First-principles data

Within r²SCAN+rVV10, RbNbCl6 (space group C2/c) is found to have a mean net atomic charge of Rb from Bader analysis of 0.89 e, a mean net atomic charge of Nb from Bader analysis of 2.47 e and a mean net atomic charge of Cl from Bader analysis of -0.56 e.
tetragonal Ba1 Cr1 F4 (space group #140) was studied in r²SCAN+U, where its mean net atomic charge of Ba from Bader analysis equals 1.74 e, its mean net atomic charge of Cr from Bader analysis equals 1.55 e and its mean net atomic charge of F from Bader analysis equals -0.82 e.
BIBO (bismuth triborate) was studied in r2SCAN meta-GGA, where its mean net atomic charge of Bi from Bader analysis equals 2.07 e, its mean net atomic charge of B from Bader analysis equals 2.43 e and its mean net atomic charge of O from Bader analysis equals -1.56 e.
tetragonal Ga5 Os1 U1 (space group #123) was studied in r2SCAN meta-GGA, where its mean net atomic charge of U from Bader analysis equals 1.28 e, its mean net atomic charge of Os from Bader analysis equals -1.23 e and its mean net atomic charge of Ga from Bader analysis equals -0.01 e.
monoclinic K2 O4 Tc1 (space group #12) was studied in r2SCAN meta-GGA, where its mean net atomic charge of K from Bader analysis equals 0.87 e, its mean net atomic charge of Tc from Bader analysis equals 2.34 e and its mean net atomic charge of O from Bader analysis equals -1.02 e.
tetragonal Br5 Cs1 In4 (space group #139) was studied in r²SCAN+rVV10, where its mean net atomic charge of Cs from Bader analysis equals 0.82 e, its mean net atomic charge of In from Bader analysis equals 0.72 e and its mean net atomic charge of Br from Bader analysis equals -0.74 e.
Within r2SCAN meta-GGA, orthorhombic Ge1 Mg1 Rh1 (space group #62) is found to have a mean net atomic charge of Mg from Bader analysis of 1.62 e, a mean net atomic charge of Rh from Bader analysis of -1.18 e and a mean net atomic charge of Ge from Bader analysis of -0.44 e.
Within r2SCAN meta-GGA, orthorhombic Ag1 Au4 In1 (space group #65) is found to have a mean net atomic charge of Ag from Bader analysis of 0.26 e, a mean net atomic charge of Au from Bader analysis of -0.29 e and a mean net atomic charge of In from Bader analysis of 0.91 e.
monoclinic Pt1 S2 Se4 Ta2 (space group #12) was studied in r²SCAN+rVV10, where its mean net atomic charge of Pt from Bader analysis equals 0.05 e, its mean net atomic charge of Ta from Bader analysis equals 1.89 e, its mean net atomic charge of Se from Bader analysis equals -0.60 e and its mean net atomic charge of S from Bader analysis equals -0.71 e.
Within r2SCAN meta-GGA, orthorhombic Cu1 La2 Pd2 (space group #71) is found to have a mean net atomic charge of La from Bader analysis of 1.33 e, a mean net atomic charge of Pd from Bader analysis of -1.09 e and a mean net atomic charge of Cu from Bader analysis of -0.47 e.
Within r2SCAN meta-GGA, monoclinic Cu1 Ga1 Pd1 (space group #12) is found to have a mean net atomic charge of Pd from Bader analysis of -0.52 e, a mean net atomic charge of Cu from Bader analysis of 0.06 e and a mean net atomic charge of Ga from Bader analysis of 0.46 e.
Within r2SCAN meta-GGA, orthorhombic Cu1 K1 O2 Rb2 (space group #58) is found to have a mean net atomic charge of Rb from Bader analysis of 0.77 e, a mean net atomic charge of K from Bader analysis of 0.82 e, a mean net atomic charge of Cu from Bader analysis of 0.33 e and a mean net atomic charge of O from Bader analysis of -1.34 e.